First-principles data

a-Al₂O₃–Tl₃Ba interface by r2SCAN with HSE06 band edges (remark: a learned potential made the glass; doubtful) -> p-type Schottky barrier 4.926 eV
a-HfSiO₄–crystalline Ti₃TaN₄ interface by r2SCAN with HSE06 band edges (remark: a learned potential made the glass; doubtful) -> p-type Schottky barrier 4.91 eV
a-Al₂O₃–crystalline Ni interface by r2SCAN with HSE06 band edges (remark: a learned potential made the glass; doubtful) -> p-type Schottky barrier 3.513 eV
a-HfO₂–crystalline MoVC₂ interface, with 4.5 interfacial O atoms per nm² by r2SCAN with HSE06 band edges (remark: a learned potential made the glass; doubtful) -> p-type Schottky barrier 3.718 eV
a-HfO₂–largely disordered AlIr interface, with 7 interfacial O atoms per nm² by r2SCAN with HSE06 band edges (remark: a learned potential made the glass; doubtful) -> p-type Schottky barrier 3.356 eV
Pd(100) (Fm-3m)/Bi₂SiO₅(110) (Cmc2₁) Schottky contact by r2SCAN+rVV10 with HSE06 band edges (remark: this method failed a lab check: a barrier's change between two metals on one substrate) -> p-type Schottky barrier 1.82 eV
a-HfO₂–Zr₃Au interface by r2SCAN with HSE06 band edges (remark: a learned potential made the glass; doubtful) -> p-type Schottky barrier 4.379 eV
a-HfO₂–HfW interface by r2SCAN with HSE06 band edges (remark: a learned potential made the glass; doubtful) -> p-type Schottky barrier 4.378 eV
amorphous Ta0.7Y0.3O2.2 on GaN by r2SCAN with hybrid band edges (remark: a learned potential made the glass) -> band offset VBM(semiconductor) − VBM(insulator) 1.24 eV
a-Al₂O₃–crystalline Ti₃Tl interface, with 2 interfacial O atoms per nm² by r2SCAN with HSE06 band edges (remark: a learned potential made the glass; doubtful) -> p-type Schottky barrier 4.795 eV
a-Ti₀.₉Dy₀.₁O₁.₉₅/GaN interface by r2SCAN with hybrid band edges (remark: a learned potential made the glass; 4f levels left out) -> band offset VBM(semiconductor) − VBM(insulator) 0.794 eV
a-Hf₀.₇Si₀.₃O₂/GaN interface by r2SCAN with hybrid band edges (remark: a learned potential made the glass) -> band offset VBM(semiconductor) − VBM(insulator) 1.162 eV
a-Al₂O₃–largely disordered Pb interface, with 2 interfacial O atoms per nm² by r2SCAN with HSE06 band edges (remark: a learned potential made the glass; doubtful) -> p-type Schottky barrier 3.634 eV
a-Al₂O₃–Ti₃Ru interface by r2SCAN with HSE06 band edges (remark: a learned potential made the glass; doubtful) -> p-type Schottky barrier 4.697 eV
a-Al₂O₃–crystalline Zr₃AlN₄ interface by r2SCAN with HSE06 band edges (remark: a learned potential made the glass; doubtful) -> p-type Schottky barrier 3.104 eV
largely disordered MoPb on amorphous HfO2 with 4.5 O/nm² between them by r2SCAN with HSE06 band edges (remark: a learned potential made the glass; doubtful) -> p-type Schottky barrier 3.377 eV
P63/mmc Hf(0001) on P4/nmm PbClF(001) by r2SCAN+rVV10 with HSE06 band edges (remark: this method failed a lab check: a barrier's change between two metals on one substrate) -> p-type Schottky barrier 3.20 eV
a-Al₂O₃–W₃Pb interface by r2SCAN with HSE06 band edges (remark: a learned potential made the glass; doubtful) -> p-type Schottky barrier 4.068 eV
a-Al₂O₃–TiZr interface by r2SCAN with HSE06 band edges (remark: a learned potential made the glass; doubtful) -> p-type Schottky barrier 4.654 eV
crystalline HfScN2 on amorphous HfO2 with 4.5 O/nm² between them by r2SCAN with HSE06 band edges (remark: a learned potential made the glass; doubtful) -> p-type Schottky barrier 3.551 eV
a-Al₂O₃–crystalline TaTiC₂ interface, with 2 interfacial O atoms per nm² by r2SCAN with HSE06 band edges (remark: a learned potential made the glass; doubtful) -> p-type Schottky barrier 2.692 eV
a-ZrO₂–crystalline Ir₃Pd interface, with 4.5 interfacial O atoms per nm² by r2SCAN with HSE06 band edges (remark: a learned potential made the glass; doubtful) -> p-type Schottky barrier 2.305 eV
a-Sc₀.₆Nb₀.₄O₁.₃₈N₀.₃₅/GaN interface by r2SCAN with hybrid band edges (remark: a learned potential made the glass) -> band offset VBM(semiconductor) − VBM(insulator) 0.028 eV
crystalline Mo3TiN4 on amorphous Al2O3 with 4.5 O/nm² between them by r2SCAN with HSE06 band edges (remark: a learned potential made the glass; doubtful) -> p-type Schottky barrier 3.019 eV